We ran r2SCAN+SOC on Al3 Cu2 (space group P3̄m1, trigonal) and found that its density of states within about 0.4 eV of the Fermi level is 0.229 states/eV per atom.

We ran r2SCAN+rVV10 on Cr substituting for vanadium in Si6 Ti1 V2 (space group C222, orthorhombic) (1/8 substitution) and found that its density of states within about 0.4 eV of the Fermi level is 0.362 states/eV per atom.